Simulation summary

According to vdW-DF3-opt2, Bi2SnSe4 [R-3m] has a net moment of 0.00 μB per atom.
At the r2SCAN meta-GGA level, BiCu6Se6 [Pnma] shows a net moment of 0.00 μB per atom.